Crystal	System	Functional	Remark	Decadic logarithm of the reverse reaction rate constant, k in s⁻¹, at 250 °C	log10 of the one-way (forward) rate per site in s⁻¹ at 250 °C, with no reverse reaction
clean (001) surface of C54-type TiSi₂	reaction HfCl4 → HfCl3* + Cl* at a full inhibitor layer of ethanol (bound by EtOH → C2H5O* + H*; 5.1 per nm²), less one molecule per cell,, at a gas pressure of 10 Pa, in a 1.57 nm² simulation cell	transition-state theory on rev-vdW-DF2//r2SCAN+rVV10	not checked against measurements; from a constrained structure, not a true saddle; the inhibitors move aside, over an unknown barrier; the slab has a lower form; with estimated vibrations	11.8	4.1